Computed values

Compound	Case	Method	Remark	Result
a-InGaZnO₄	O atom (bonded to 1 In, 1 Ga and 1 Zn; 2.93 Å from the defect) at interstitial H (charge -1; as a hydroxyl; nearest metals In at 2.4 Å, Zn at 2.5 Å, Ga at 2.6 Å, Zn at 2.9 Å and In at 3.0 Å)	LAK on r2SCAN geometries	such values missed their lab check; a learned potential made the glass; the structure isn't a minimum in HSE06; it may ionize in a larger cell; metals trap two of the electrons, and in HSE06 such forms are almost never as stable as charge +1	oxygen-17 quadrupolar coupling C_Q 5.02 MHz
amorphous In-Ga-Zn-O (In:Ga:Zn = 1:1:4)	O atom (bonded to 1 In, 2 Ga and 1 Zn at 1.89 to 2.17 Å), defect-free, melt-quenched sample 3	LAK on r2SCAN geometries	such values missed their lab check; a learned potential made the glass	oxygen-17 quadrupolar coupling C_Q 1.20 MHz
amorphous In-Ga-Zn-O (In:Ga:Zn = 2:1:1)	O atom (bonded to 2 In and 1 Ga; 3.47 Å from the defect) at interstitial H (charge -1; as H on metal; nearest metals Zn at 1.6 Å, Zn at 1.7 Å, In at 2.6 Å, Ga at 2.9 Å and Zn at 3.2 Å)	LAK on r2SCAN geometries	such values missed their lab check; a learned potential made the glass; usually not the lowest form at this charge; includes a lasting rearrangement of the glass	oxygen-17 quadrupolar coupling C_Q 5.18 MHz
amorphous In-Ga-Zn oxide (In:Ga:Zn = 2:1:2)	O atom (bonded to 3 In; 3.23 Å from the defect) at an O vacancy holding one H (charge +1; as H on metal; the missing O was bonded to 2 In, 1 Ga and 1 Zn; nearest metals Zn at 1.9 Å, In at 2.2 Å, Ga at 2.4 Å, In at 2.6 Å and Zn at 3.1 Å)	HSE06 on r2SCAN geometries	such values missed their lab check; a learned potential made the glass	oxygen-17 quadrupolar coupling C_Q 5.49 MHz
amorphous In-Ga-Zn-O (In:Ga:Zn = 3:1:1)	O atom (bonded to 2 In, 1 Ga and 1 Zn; 3.49 Å from the defect) at an O vacancy holding two H (charge +2; as one H on metal and a hydroxyl; the missing O was bonded to 3 In; nearest metals In at 1.8 Å, In at 2.5 Å, In at 2.7 Å, Zn at 3.3 Å and In at 3.5 Å)	LAK on r2SCAN geometries	such values missed their lab check; a learned potential made the glass; the sign means little, as η is near 1	oxygen-17 quadrupolar coupling C_Q 2.32 MHz
amorphous In-Ga-Zn oxide (In:Ga:Zn = 1:3:6)	O atom (bonded to 3 Ga; 2.71 Å from the defect) at interstitial H (charge -1; as a hydroxyl; nearest metals Zn at 2.5 Å, Zn at 2.6 Å, Zn at 2.7 Å, Ga at 2.8 Å and Ga at 2.8 Å)	r2SCAN meta-GGA	such values missed their lab check; a learned potential made the glass; metals trap two of the electrons, and in HSE06 such forms are almost never as stable as charge +1	oxygen-17 quadrupolar coupling C_Q 5.82 MHz; electric field gradient asymmetry parameter 0.18
a-Ga₂O₃	O atom (bonded to 3 Ga at 1.83 to 1.95 Å), defect-free, melt-quenched sample 2	HSE06 on r2SCAN geometries	such values missed their lab check; a learned potential made the glass	oxygen-17 quadrupolar coupling C_Q 7.00 MHz
amorphous In-Ga-Zn-O (In:Ga:Zn = 2:2:1)	O atom (bonded to 4 In; 3.54 Å from the defect) at interstitial H (charge +1; as a hydroxyl; nearest metals In at 2.3 Å, In at 2.6 Å, In at 2.7 Å, In at 2.7 Å and Ga at 3.0 Å)	r2SCAN meta-GGA	such values missed their lab check; a learned potential made the glass; includes a lasting rearrangement of the glass	oxygen-17 quadrupolar coupling C_Q 1.55 MHz; electric field gradient asymmetry parameter 0.84